Task: estimate the r²SCAN result for a Cd dopant on a Sr site (CdSr) in orthorhombic strontium bismuth tantalate (space group Cmc2<sub>1</sub>) (remark: this charge state isn't settled).
Answer: d<sub>NN</sub>(Cd–O) at q = +2 2.25 Å, displacement of Cd from the lattice site in charge state +2 0.32 Å, d<sub>NN</sub>(Cd–O) at q = +1 2.30 Å and displacement of Cd from the lattice site in charge state +1 0.13 Å